Simulation summary

r2SCAN predicts that As4 Mg1 in P41212 has a lattice thermal conductivity in its best direction at 300 K by the Boltzmann equation in r2SCAN of 3.26 W/(m K). r2SCAN+DMFT at 600 K with no U on the anions, paramagnetic, at long wavelengths predicts that Ga1 Ni2 O6 Sb1 in R3 has a long-wave refractive index by DMFT of 2.124.